Simulation summary

Ni in Fm-3m, open [11-2] step on the (111) surface, unreconstructed, one layer high, from the vicinal (243) surface with terraces 7.3 Å wide by RPBE on rescaled PBEsol geometries (remark: the same calculation in r2SCAN+rVV10 missed its lab check) => E_step per period along the step 692 meV, step energy per unit length 158.9 meV/Å
cubic Y2O3, Hf at the Y position paired with an interstitial H atom, charge 0, on the Y site with 6 O at 2.28 Å, atom: Y with 6 O at 2.23 to 2.43 Å and 1 H at 2.28 Å, 2.3 Å from the defect by r²SCAN ΔSCF (remark: such values missed their lab check, which had only other elements) => Y 3d BE shift referenced to the same crystallographic site in the pristine host 0.05 eV, ΔE_B(Y 3d) relative to the perfect-crystal Y site average 0.02 eV, initial-state contribution to the Y 3d core-level shift relative to the same site in the perfect crystal 0.12 eV, final-state contribution to the Y 3d core-level shift relative to the same site in the perfect crystal -0.07 eV
AlOs in Pm-3m, isolated 0.45 nm thick (100) slab, 3 atomic layers, both faces Al-terminated, 300 K, current along [011] by PBEsol on rescaled r²SCAN geometries (remark: not checked against measurements; the relaxation wasn't fully converged) => ballistic conductance per unit width at E − E_F = -0.2 eV 3.28 G₀/nm, ballistic conductance per unit width at E − E_F = -0.1 eV 3.45 G₀/nm, ballistic conductance per unit width at E − E_F = +0.1 eV 3.13 G₀/nm, ballistic conductance per unit width at E − E_F = +0.2 eV 3.77 G₀/nm
gaseous TeMe(CF3), name: methyl(trifluoromethyl)tellurium by binary-encounter-Bethe (BEB) theory on G0W0 levels//ωB97X-D3(BJ) (remark: not checked against measurements) => Maxwellian electron-impact ionization rate coefficient at T_e = 2 eV 5e-16 m³/s, Maxwellian electron-impact ionization rate coefficient at T_e = 3 eV 3.2e-15 m³/s, Maxwellian electron-impact ionization rate coefficient at T_e = 5 eV 1.8e-14 m³/s, Maxwellian electron-impact ionization rate coefficient at T_e = 10 eV 8.6e-14 m³/s